Cu<sub>2</sub>O with 10^15 nitrogen dopant atoms per cubic centimetre, synthesized at 650 °C with the anion share set to 0 / HSE06 defect energies with PBEsol corrections (remark: an upper limit) / log10 of the compensating charge per cm³ 12
WS<sub>2</sub> with 10^20.5 niobium dopant atoms per cubic centimetre, synthesized at 1100 °C with the anion share set to 0.9 / VASP (PBEsol) (remark: an upper limit) / log10 of the compensating charge per cm³ 12